First-principles data

compound	symmetry	method	remark	result
Ba2Pd4Ge3Bi	P-4m2	r²SCAN	-	interband part of Im ε(ω) at a photon energy of 0.5 eV 53; interband part of Im ε(ω) at a photon energy of 0.75 eV 47; interband part of Im ε(ω) at a photon energy of 1 eV 34; interband part of Im ε(ω) at a photon energy of 1.25 eV 27; interband part of Im ε(ω) at a photon energy of 1.5 eV 20; interband part of Im ε(ω) at a photon energy of 2 eV 12
MnIn2Zr2S6	C2/m	r2SCAN shifted to the HSE06 gap	-	theoretical excess of the optical onset over the energy gap 0.80 eV; photon energy at which the direct absorption coefficient reaches 10 μm⁻¹ 2.13 eV; 589 nm absorption coefficient due to k-conserving transitions 9.4 per μm; ideal PCE at 0.5 μm absorber thickness (direct transitions only) 12.5 %
Ti6AgBi	Amm2	r²SCAN	-	ρλ product along the least favorable axis 49.2 ×10⁻¹⁶ Ω m²
Ti11Pt4Zn9	Cmmm	r²SCAN	-	E_form -0.49 eV/atom
EuAlF6	Fm-3m	r²SCAN	-	distance between the nearest aluminum and fluorine atoms 1.81 Å; distance between the nearest europium and fluorine atoms 2.23 Å
Tl3Pu2O7	Cmmm	r2SCAN+rVV10	-	net spin moment 0.00 Bohr magnetons per atom
Ti2NbZn	P4/mmm	r²SCAN	-	ρλ product along the least favorable axis 50.2 ×10⁻¹⁶ Ω m²
Cs2PbYbCl6	Fm-3m	r2SCAN+rVV10	-	electron band mass 0.56 m₀
Sb2TeSe2	Pnma	r2SCAN shifted to the HSE06 gap with spin–orbit coupling	-	long-wavelength index of refraction 5.57; ion-clamped dielectric constant 31.0; optical constant n at 589 nm 3.75; Δn(λ → ∞) 3.349; optical anisotropy Δn (589 nm) 1.732; photon energy at which the direct absorption coefficient reaches 1 μm⁻¹ 0.52 eV
TlMnCrSe3	P21/m	r²SCAN	-	theoretical bandgap energy 0.69 eV
Li2AuCd2	C2/m	r²SCAN	-	interband part of Im ε(ω) at a photon energy of 3 eV 3.0; interband part of Im ε(ω) at a photon energy of 5 eV 3.7
NbSeSCl2	P-1	r2SCAN+rVV10	-	average QTAIM atomic volume of Nb 12.2 Å^3; average QTAIM atomic volume of Se 27.2 Å^3; average QTAIM atomic volume of S 22.6 Å^3; average QTAIM atomic volume of Cl 26.3 Å^3
HfFeNi4	F-43m	r²SCAN	-	volume scaling exponent of the magnetic moment 0.60; bulk modulus under hydrostatic loading 198 GPa
Rh2ZnGa2	P4/mbm	r²SCAN	-	interband part of Im ε(ω) at a photon energy of 3 eV 8.8; interband part of Im ε(ω) at a photon energy of 5 eV 9.4
YSc3(BO3)4	R32	r²SCAN	-	principal component of the electric field gradient at the yttrium site -4.42 ×10²¹ V/m²; Y-site field-gradient asymmetry parameter 0.00; principal component of the electric field gradient at the scandium site -2.05 ×10²¹ V/m²; Sc-site field-gradient asymmetry parameter 0.40; Sc NQCC (absolute value) 10.9 MHz; highest-frequency Sc NQR line 2.30 MHz
CaMo6Te8	R-3	r2SCAN+rVV10	-	volume-normalized absorption cross section of a small nanosphere in water (400–700 nm) 6.6 μm²/μm³; volume-normalized absorption cross section of a small nanosphere in water (700–1350 nm) 2.7 μm²/μm³
KNiCoCl6	P312	r2SCAN+U+rVV10	-	valence band edge splitting ΔE_v between spin channels 0.26 eV; absolute difference between majority- and minority-spin CBM energies 0.00 eV
Li5Ba2As3	Cmc21	r²SCAN	-	theoretical bandgap energy 1.22 eV
C2H10Cl2N2O	P21/c	r2SCAN+rVV10	-	convex hull distance ΔE_hull 221 meV/atom; cohesive energy E_c 3.63 eV/atom; D_calc 1.60 g/cm^3
In3Sn3Bi	P-1	r²SCAN	-	cell volume per atom 28.1 Å³ per atom
Ba4AlBi4	P42/nmc	r2SCAN+rVV10	-	theoretical E_g (with SOC) 0.00 eV
LiSiH6I	P1	r2SCAN+rVV10	-	E_form -0.28 eV/atom
SrMg4Pt	Pmma	r²SCAN	-	theoretical bandgap energy 0.00 eV
Ru5Sn7	I4mm	r²SCAN	metallic, and in good metals electrons carry most of the heat	bulk modulus divided by modulus of rigidity 2.52; compressional wave velocity 4.81 km s⁻¹; sound velocity v_T (shear mode) 2.45 km s⁻¹; mean acoustic wave velocity 2.75 km s⁻¹; θ_Debye 303 K; minimum phonon thermal conductivity 0.74 W/mK